r²SCAN+rVV10 with HSE06 band edges predicts that interstitial Cr in 2H-WSe2 (P63/mmc) (remark: a lower state may be missing; a further charge may be stable; a charge may not be stable) has a most positive stable charge state of 2 e.

HSE gives interstitial sodium in rutile tin dioxide (remark: a lower state may be missing; this method missed its lab check) a most positive stable charge state of 1 e and a lowest stable charge state of 0.00 e.

r²SCAN with HSE06 band edges gives nitrogen substituting for oxygen in rhombohedral Pb$_2$ZrTiO$_6$ (PZT 50/50) (#160) (occupying Wyckoff position 9b, surrounded by 1 zirconium, 1 titanium and 1 lead atoms at 2.19 Å on average) (remark: a further charge may be stable; this method missed its lab check) a most positive stable charge state of 5 e and a lowest stable charge state of -1 e.

DD-RSH-CAM predicts that yttrium substituting for silicon in 4H-silicon carbide (Wyckoff 2a site, 4-fold coordinated by C, mean neighbour distance 1.88 Å) (remark: this method missed its lab check) has a most positive stable charge state of 1 e and a lowest stable charge state of -1 e.

DD-RSH-CAM gives interstitial cobalt in tungstenite (tungsten disulfide) (#194) (remark: a lower state may be missing; this method missed its lab check) a most positive stable charge state of 2 e and a lowest stable charge state of 0.00 e.

DD-RSH-CAM gives copper substituting for indium in cubic AlIn$_3$As$_4$ (#215) (chemically ordered alloy) (remark: a further charge may be stable; this method missed its lab check) a most positive stable charge state of 0.00 e.

r²SCAN with HSE06 band edges gives interstitial silicon in rhombohedral lithium niobate (#161) (remark: a lower state may be missing; the guest may have taken a host atom's site; a further charge may be stable) a most positive stable charge state of 4 e.

HSE gives interstitial Cl in MgAl2O4 spinel (Fd-3m) (remark: a lower state may be missing; a further charge may be stable; the carriers may be the host's own; a charge may not be stable; this method missed its lab check) a most positive stable charge state of 3 e.